* (100) K4AgCl5 surface (I4), 14.3 Å film: r2SCAN+D4 (remark: doubtful: it includes the strain energy of another functional's geometry) surface energy 0.24 J/m2